{"formula": "interstitial O at the coincidence interface of C54 TiSi2(001) with N-terminated wurtzite AlN(000-1)", "case": "one solute atom per 0.79 nm², matched at 4:9 surface cells, rotated by 0.1°, AlN strained by 2.5% and 1.9%, with a the shortest axis and c the longest", "xc": "RPBE", "remark": "not checked against measurements; an idealized interface, with no sites tried inside the AlN", "segregation energy of the most favorable segregation site, with respect to an interstitial site in bulk TiSi2 (negative for binding) [eV]": -2.67}